KCuMnS2 (I-4m2) by r2SCAN -> largest atomic moment 3.95 μB, magnetisation 0.00 T, lead of parallel spins over the best other order -163 meV per magnetic atom